Relaxed structures from a DFT study of interstitial Be at the Ga core of the 90° Shockley partial in GaAs (F-43m)

They can include metastable forms and reference structures, such as a clean host or a free molecule. Learned potentials proposed many of the starting structures, and made any amorphous part.

The defect in the dipole's cell (As288BeGa288, charge +1, net moment 1 μB), relaxed in r2SCAN:
577
Lattice="19.6274 -19.6999 0.0151 21.968 19.6999 -0.0305 0 0 16.0337" pbc="T T T"
As 20.434 -16.823 0.011
Ga 22.716 -15.99 0.012
As 15.676 -13.53 0.017
As 22.621 -13.534 0.008
Ga 17.993 -12.707 0.015
Ga 24.895 -12.663 0.01
As 10.979 -10.253 0.025
As 17.965 -10.245 0.013
As 24.875 -10.226 0.006
Ga 13.314 -9.431 0.012
Ga 20.283 -9.43 0.01
Ga 27.182 -9.436 0.002
As 20.322 -6.972 0.011
As 27.203 -6.992 0.004
Ga 29.507 -6.199 0.016
Ga 8.596 -6.115 0.015
Ga 15.702 -6.143 0.011
Ga 22.639 -6.148 0.006
As 36.226 -3.788 -0.01
As 8.513 -3.652 0.006
As 15.835 -3.684 0.009
As 22.765 -3.69 0.001
As 29.564 -3.746 0.002
Ga 3.821 -2.862 0.01
Ga 18.196 -2.867 0.01
As 3.53 -0.403 0.009
As 18.558 -0.425 0.016
Ga 1.167 0.424 0
Ga 20.874 0.429 -0.008
Ga 7.964 0.454 -0.002
As 35.445 2.824 0.011
As 21.156 2.877 0.005
As 14.372 3.01 0.02
Ga 23.489 3.712 -0.004
Ga 37.752 3.71 -0.004
Ga 16.657 3.766 0.014
As 30.605 6.1 0.023
As 16.723 6.197 0.017
As 23.591 6.167 0
Ga 12.145 7.001 -0.001
Ga 19.018 7.005 0.005
Ga 25.922 6.977 0.001
Ga 32.939 6.954 0.002
As 12.138 9.423 -0.004
As 19.029 9.449 0.007
As 25.952 9.44 -0.002
Ga 14.436 10.217 0.029
Ga 21.329 10.271 -0.002
Ga 28.277 10.261 0.006
As 21.287 12.724 -0.004
As 28.25 12.73 -0.008
Ga 16.69 13.475 -0.006
Ga 23.59 13.548 -0.01
As 23.485 16.004 -0.019
Ga 18.849 16.802 -0.015
Ga 30.599 3.611 0.067
As 14.406 12.65 0.062
Ga 31.877 -3.016 0.189
Ga 13.899 0.629 0.308
As 32.434 -0.627 0.68
Ga 11.674 0.6 1.418
As 34.706 -0.613 1.759
As 12.252 -3.579 1.885
As 28.775 -0.476 1.924
Ga 24.348 0.425 1.928
As 10.988 2.93 1.943
As 16.978 -16.816 2.018
Ga 19.277 -15.984 2.015
As 19.164 -13.53 2.014
As 26.042 -13.496 1.993
Ga 14.466 -12.75 2.024
Ga 21.465 -12.709 2.009
As 14.465 -10.267 2.023
As 21.434 -10.255 2.011
As 28.309 -10.263 2.001
Ga 30.615 -9.501 2.009
Ga 9.817 -9.392 2.031
Ga 16.796 -9.435 2.02
Ga 23.733 -9.425 2.012
As 30.604 -7.08 2.008
As 16.84 -6.966 2.026
As 23.765 -6.976 2.01
As 9.829 -6.896 2.016
Ga 19.177 -6.153 2.018
Ga 26.073 -6.176 2.005
Ga 12.18 -6.063 1.963
As 5.028 -3.67 2.024
As 19.311 -3.693 2.022
As 26.165 -3.721 1.995
Ga 35.102 -3.03 2.009
Ga 21.649 -2.856 2.003
Ga 28.471 -2.934 2.002
Ga 7.346 -2.794 2.045
Ga 14.692 -2.812 1.995
As 21.995 -0.41 1.982
Ga 4.65 0.43 2.03
Ga 17.528 0.422 2.038
Ga 39.278 0.43 1.972
As 4.237 2.876 1.996
As 17.731 2.877 2.015
As 24.65 2.873 1.986
Ga 34.152 3.566 2.01
Ga 20.037 3.71 2.01
Ga 27.024 3.665 1.992
Ga 6.483 3.77 1.964
Ga 13.225 3.838 1.993
As 27.096 6.137 1.997
As 34.099 6.071 1.998
As 20.138 6.163 2.009
As 13.281 6.25 2.017
Ga 29.442 6.942 2.033
Ga 8.703 7.009 1.968
Ga 15.587 7 2.019
Ga 22.449 6.992 2.006
As 15.587 9.43 2.028
As 22.477 9.449 2.005
As 29.464 9.432 2.01
Ga 17.877 10.255 2.013
Ga 24.793 10.272 2.002
As 17.832 12.699 2.012
As 24.764 12.733 1.997
Ga 20.118 13.531 1.999
Ga 27.08 13.567 2
As 20.005 15.983 1.99
Ga 22.284 16.821 1.978
As 21.98 19.28 1.953
Ga 32.891 -6.301 2.108
As 15.242 -0.403 2.066
As 7.031 -0.335 2.112
As 31.706 2.765 2.12
As 32.853 -3.877 2.214
Ga 31.028 0.382 2.398
As 11.81 -0.383 3.704
Ga 11.191 -2.769 3.938
As 38.065 -0.43 3.91
Ga 27.656 0.393 3.901
Ga 35.675 0.404 3.919
As 20.426 -16.823 4.017
Ga 22.71 -15.987 4.01
As 15.669 -13.544 4.023
As 22.608 -13.539 4.013
Ga 17.988 -12.717 4.016
Ga 24.895 -12.711 4.007
As 10.981 -10.263 4.028
As 17.965 -10.257 4.02
As 24.859 -10.27 4.012
Ga 27.158 -9.485 4.009
Ga 13.302 -9.394 4.018
Ga 20.282 -9.438 4.015
As 27.156 -7.053 4.01
As 20.323 -6.981 4.017
As 13.325 -6.901 4.002
Ga 29.465 -6.337 4.013
Ga 15.682 -6.118 4.029
Ga 22.635 -6.15 4.011
Ga 8.671 -6.009 4.024
As 29.456 -3.925 3.991
As 36.219 -3.758 4.043
As 22.757 -3.696 4.006
As 15.79 -3.65 4.037
As 8.699 -3.493 4.019
Ga 3.774 -2.878 4.008
Ga 18.176 -2.851 4.025
Ga 25.074 -2.878 3.996
As 3.426 -0.424 3.967
As 25.352 -0.426 3.974
Ga 1.105 0.422 3.98
Ga 14.103 0.416 4.046
Ga 20.911 0.427 4.018
As 28.156 2.821 4.019
As 14.304 2.882 3.975
As 21.173 2.878 4.006
As 35.408 2.853 4.001
As 7.576 3.012 3.99
Ga 16.603 3.701 4.012
Ga 23.507 3.706 3.996
Ga 37.742 3.696 3.984
Ga 9.863 3.808 3.954
As 9.854 6.232 3.967
As 16.693 6.15 4.019
As 23.607 6.166 4.002
Ga 32.941 6.939 4.011
Ga 12.141 7.032 4.011
Ga 18.994 6.976 4.012
Ga 25.938 6.985 4
As 19.013 9.425 4.014
As 12.131 9.45 4.016
As 25.974 9.456 4
Ga 14.442 10.204 4.039
Ga 21.313 10.256 4.008
Ga 28.305 10.295 4.008
As 21.269 12.709 4.005
As 28.307 12.783 3.997
Ga 16.683 13.496 4.023
Ga 23.569 13.532 3.996
As 23.449 15.986 3.986
Ga 18.837 16.819 3.985
As 18.571 -0.41 4.062
Ga 30.576 3.61 4.117
As 30.597 6.098 4.063
As 14.419 12.625 4.075
Ga 31.67 -3.051 4.214
Ga 8.025 0.617 4.201
As 31.148 -0.645 4.687
Ga 10.251 0.583 5.271
As 28.863 -0.636 5.752
Ga 39.202 0.414 5.938
As 10.954 2.887 5.946
As 21.925 19.278 5.931
As 16.942 -16.827 6.022
Ga 19.248 -15.994 6.016
As 19.147 -13.539 6.023
As 26.032 -13.495 6.026
Ga 14.501 -12.704 6.03
Ga 21.45 -12.717 6.016
As 21.422 -10.264 6.021
As 28.308 -10.273 6.017
As 14.479 -10.231 6.021
Ga 30.608 -9.488 6.037
Ga 9.819 -9.403 6.032
Ga 16.81 -9.424 6.024
Ga 23.721 -9.438 6.012
As 30.598 -7.064 6.041
As 16.85 -6.962 6.023
As 23.748 -6.992 6.016
As 9.828 -6.905 6.027
Ga 19.184 -6.152 6.022
Ga 26.056 -6.211 6.016
Ga 12.175 -6.063 6.027
As 26.12 -3.765 6.007
As 4.988 -3.707 6.005
As 19.318 -3.695 6.02
As 12.236 -3.567 6.034
Ga 28.42 -3.038 5.977
Ga 21.656 -2.86 6.015
Ga 35.055 -2.922 6.032
Ga 7.29 -2.825 5.986
As 34.751 -0.464 5.974
As 6.709 -0.409 5.984
As 21.993 -0.415 6.026
Ga 4.428 0.42 6.002
Ga 24.314 0.435 6
As 4.207 2.881 6.002
As 17.723 2.878 6.017
As 24.631 2.88 6.01
Ga 13.239 3.739 5.972
Ga 20.042 3.701 6.009
Ga 26.991 3.692 5.999
Ga 34.23 3.681 6.045
Ga 6.457 3.773 5.997
As 34.152 6.148 6.015
As 13.262 6.176 5.999
As 20.135 6.157 6.014
As 27.085 6.155 6.012
Ga 8.701 6.993 5.982
Ga 15.566 6.973 6.021
Ga 22.449 6.98 6.007
Ga 29.429 6.965 6.045
As 15.574 9.409 6.042
As 22.473 9.436 6.009
As 29.459 9.445 6.02
Ga 17.868 10.237 6.017
Ga 24.788 10.253 6.004
As 17.826 12.68 6.02
As 24.747 12.712 5.998
Ga 20.106 13.532 6.005
Ga 27.061 13.537 5.992
As 19.988 15.986 5.996
Ga 22.266 16.821 5.984
Ga 32.893 -6.287 6.087
Ga 14.659 -2.811 6.067
As 15.056 -0.364 6.131
Ga 17.424 0.43 6.056
As 31.9 2.829 6.125
As 32.849 -3.864 6.154
Ga 32.473 0.431 6.408
As 10.041 -0.464 7.598
As 25.508 -0.427 7.938
Ga 27.906 0.406 7.886
Ga 9.804 3.758 7.91
As 20.404 -16.825 8.02
Ga 22.685 -15.985 8.012
As 15.672 -13.536 8.035
As 22.603 -13.533 8.02
Ga 17.989 -12.711 8.033
Ga 24.878 -12.667 8.008
As 10.981 -10.256 8.042
As 17.963 -10.249 8.032
As 24.863 -10.234 8.019
Ga 27.171 -9.458 8.019
Ga 13.309 -9.413 8.032
Ga 20.281 -9.433 8.028
As 20.32 -6.974 8.03
As 27.184 -7.017 8.023
As 13.347 -6.93 8.019
Ga 22.637 -6.151 8.024
Ga 29.483 -6.229 8.037
Ga 8.587 -6.139 8.028
Ga 15.7 -6.143 8.033
As 29.518 -3.79 8.018
As 36.201 -3.766 8.026
As 8.488 -3.675 8.014
As 15.832 -3.682 8.036
As 22.763 -3.692 8.022
Ga 3.779 -2.883 8.013
Ga 18.198 -2.866 8.031
Ga 25.086 -2.867 8.01
Ga 10.815 -2.83 7.95
As 3.348 -0.438 7.994
As 18.547 -0.421 8.038
As 38.194 -0.434 7.984
Ga 1.033 0.412 7.992
Ga 7.759 0.427 7.984
Ga 20.872 0.428 8.015
Ga 35.866 0.354 7.997
As 28.194 2.849 7.979
As 35.434 2.814 8.029
As 7.571 2.892 7.992
As 21.155 2.875 8.02
As 14.411 3.067 8.012
Ga 23.49 3.707 8.013
Ga 37.736 3.701 8.013
Ga 16.709 3.794 8.027
As 30.606 6.1 8.044
As 9.844 6.184 7.99
As 16.727 6.215 8.029
As 23.591 6.162 8.017
Ga 32.943 6.948 8.024
Ga 12.143 6.975 8.004
Ga 19.025 7.011 8.02
Ga 25.922 6.971 8.018
As 12.132 9.402 8.014
As 25.949 9.432 8.015
As 19.025 9.45 8.023
Ga 14.428 10.213 8.047
Ga 28.274 10.249 8.024
Ga 21.324 10.268 8.013
As 21.272 12.718 8.009
As 28.239 12.716 8.007
Ga 16.672 13.493 8.018
Ga 23.572 13.534 8.002
As 23.451 15.987 7.99
Ga 18.828 16.807 8.003
Ga 14.148 0.674 8.15
Ga 30.6 3.61 8.091
As 14.395 12.647 8.084
Ga 31.803 -3.011 8.183
As 32.284 -0.659 8.579
Ga 11.772 0.811 8.58
As 12.217 -3.532 9.936
As 34.675 -0.526 9.924
As 10.961 2.892 9.932
As 16.968 -16.824 10.037
Ga 19.263 -15.988 10.032
As 19.16 -13.534 10.033
As 26.021 -13.481 10.003
Ga 14.466 -12.75 10.042
Ga 21.46 -12.711 10.027
As 14.465 -10.263 10.036
As 21.431 -10.258 10.029
As 28.31 -10.277 10.02
Ga 30.616 -9.505 10.025
Ga 9.818 -9.401 10.048
Ga 16.797 -9.434 10.04
Ga 23.729 -9.43 10.028
As 30.607 -7.083 10.025
As 16.839 -6.963 10.047
As 23.761 -6.981 10.028
As 9.825 -6.902 10.03
Ga 19.176 -6.152 10.037
Ga 26.068 -6.181 10.022
Ga 12.167 -6.042 9.992
As 4.986 -3.701 10.033
As 19.309 -3.691 10.044
As 26.158 -3.727 10.017
Ga 21.648 -2.857 10.024
Ga 28.461 -2.939 10.02
Ga 35.101 -2.923 10.041
Ga 7.296 -2.845 10.043
Ga 14.669 -2.816 10.012
As 28.753 -0.482 9.966
As 6.749 -0.415 10.001
As 21.982 -0.41 10.01
Ga 4.44 0.418 9.985
Ga 24.341 0.423 9.952
Ga 39.27 0.419 10.001
As 4.198 2.879 9.999
As 17.73 2.878 10.037
As 24.648 2.87 10.006
Ga 34.167 3.552 10.041
Ga 20.041 3.706 10.029
Ga 27.024 3.663 10.011
Ga 6.436 3.795 9.962
Ga 13.278 3.783 10.042
As 27.095 6.135 10.016
As 34.102 6.063 10.021
As 13.258 6.207 10.033
As 20.135 6.159 10.025
Ga 8.693 6.991 9.986
Ga 15.574 6.979 10.038
Ga 22.446 6.987 10.022
As 15.574 9.414 10.046
As 22.471 9.442 10.02
As 29.464 9.427 10.03
Ga 17.867 10.246 10.028
Ga 24.785 10.26 10.017
As 17.822 12.692 10.025
As 24.746 12.719 10.011
Ga 20.109 13.526 10.015
Ga 27.06 13.542 10.013
As 19.994 15.976 10.003
Ga 22.271 16.815 9.995
As 21.962 19.274 9.993
Ga 32.886 -6.265 10.123
As 15.166 -0.388 10.081
Ga 17.491 0.424 10.055
As 31.717 2.749 10.135
Ga 29.444 6.936 10.055
As 32.856 -3.838 10.205
Ga 31.025 0.361 10.377
Ga 10.114 0.791 11.101
Ga 27.641 0.398 11.925
Ga 35.815 0.402 11.905
Ga 7.817 0.659 11.893
As 20.424 -16.824 12.036
Ga 22.705 -15.986 12.032
As 15.679 -13.538 12.04
As 22.606 -13.538 12.033
Ga 17.994 -12.713 12.036
Ga 24.889 -12.706 12.032
As 10.98 -10.265 12.047
As 17.969 -10.254 12.037
As 24.859 -10.267 12.03
Ga 27.158 -9.481 12.023
Ga 13.302 -9.394 12.03
Ga 20.285 -9.437 12.034
As 27.159 -7.05 12.025
As 20.325 -6.98 12.035
As 13.321 -6.899 12.019
Ga 29.467 -6.331 12.025
Ga 22.637 -6.152 12.03
Ga 15.676 -6.108 12.045
Ga 8.663 -6.029 12.036
As 29.465 -3.92 12.006
As 36.233 -3.754 12.04
As 22.758 -3.698 12.026
As 8.671 -3.509 12.025
Ga 3.772 -2.88 12.032
Ga 25.074 -2.88 12.018
Ga 11.144 -2.818 12.036
Ga 18.165 -2.846 12.041
As 3.428 -0.423 12.025
As 25.343 -0.428 11.997
As 38.171 -0.428 11.997
Ga 1.109 0.421 12.02
Ga 20.873 0.427 12.036
As 28.156 2.821 12.038
As 35.434 2.847 12.035
As 14.316 2.901 12.045
As 21.165 2.876 12.029
As 7.518 3.066 12.004
Ga 16.625 3.709 12.043
Ga 23.502 3.704 12.014
Ga 37.749 3.703 12.008
As 9.858 6.234 11.999
As 16.692 6.154 12.041
As 23.603 6.165 12.02
Ga 32.943 6.937 12.027
Ga 12.154 7.024 12.04
Ga 18.996 6.977 12.029
Ga 25.935 6.984 12.017
As 12.132 9.445 12.031
As 19.013 9.424 12.027
As 25.971 9.455 12.017
Ga 21.313 10.256 12.024
Ga 28.301 10.291 12.025
As 21.269 12.709 12.019
As 28.298 12.778 12.012
Ga 16.686 13.502 12.036
Ga 23.569 13.531 12.014
As 23.448 15.985 12.003
Ga 18.856 16.819 12.011
As 15.776 -3.633 12.058
As 18.514 -0.401 12.095
Ga 14.123 0.458 12.101
Ga 30.585 3.591 12.13
Ga 9.818 3.82 12.081
As 30.602 6.085 12.083
Ga 14.441 10.21 12.056
As 14.419 12.636 12.084
Ga 31.682 -3.042 12.216
As 11.824 -0.425 12.178
As 31.179 -0.638 12.724
As 28.878 -0.623 13.764
As 34.824 -0.465 13.943
As 16.963 -16.821 14.047
Ga 19.266 -15.989 14.043
As 19.158 -13.534 14.044
As 26.038 -13.48 14.049
Ga 14.506 -12.704 14.041
Ga 21.46 -12.715 14.042
As 21.428 -10.261 14.04
As 28.312 -10.255 14.03
As 14.482 -10.234 14.032
Ga 9.815 -9.402 14.048
Ga 16.811 -9.421 14.038
Ga 23.727 -9.435 14.034
As 16.85 -6.959 14.034
As 23.755 -6.989 14.034
As 9.823 -6.907 14.045
Ga 26.063 -6.204 14.031
Ga 19.184 -6.15 14.036
As 26.136 -3.759 14.026
As 5.014 -3.679 14.025
As 19.314 -3.694 14.032
Ga 28.437 -3.023 13.99
Ga 21.651 -2.861 14.03
Ga 35.087 -2.927 14.031
Ga 7.327 -2.81 14.007
As 6.938 -0.352 13.958
As 21.979 -0.415 14.033
Ga 4.583 0.428 13.995
Ga 24.299 0.438 14.013
Ga 39.3 0.427 13.987
Be 11.021 0.612 13.99
As 10.96 2.831 13.999
As 4.222 2.879 14.019
As 17.717 2.87 14.05
As 24.628 2.881 14.026
Ga 13.223 3.749 14.043
Ga 20.035 3.7 14.032
Ga 26.988 3.696 14.013
As 13.264 6.182 14.032
As 20.133 6.157 14.032
As 27.082 6.158 14.028
As 34.155 6.152 14.034
Ga 8.704 7.013 14.021
Ga 15.57 6.973 14.048
Ga 22.448 6.984 14.024
As 22.476 9.442 14.025
As 29.457 9.443 14.036
Ga 17.873 10.233 14.033
Ga 24.792 10.263 14.022
As 17.837 12.676 14.028
As 24.759 12.726 14.015
Ga 20.118 13.529 14.026
Ga 27.075 13.557 14.013
As 20.01 15.982 14.016
Ga 22.29 16.822 14.014
As 22.006 19.283 14.005
Ga 30.615 -9.476 14.053
As 30.607 -7.05 14.052
Ga 32.904 -6.277 14.101
Ga 12.177 -6.091 14.057
As 12.24 -3.612 14.085
Ga 14.646 -2.782 14.09
Ga 17.358 0.425 14.112
Ga 34.247 3.687 14.054
Ga 6.457 3.79 14.07
Ga 29.428 6.962 14.058
As 15.577 9.411 14.057
As 32.872 -3.847 14.162
As 14.967 -0.327 14.244
As 31.919 2.815 14.151
Ga 32.581 0.428 14.42
As 10.254 -0.383 15.773
As 25.505 -0.424 15.945
Ga 27.9 0.412 15.888
Ga 35.927 0.383 15.921
As 13.359 -6.96 16.034
Ga 25.088 -2.865 16.022
Ga 10.831 -2.783 15.978
As 38.229 -0.435 15.996
As 7.636 2.912 16.018
As 28.193 2.852 15.991
Ga 9.891 3.777 15.99
As 9.854 6.205 16.004
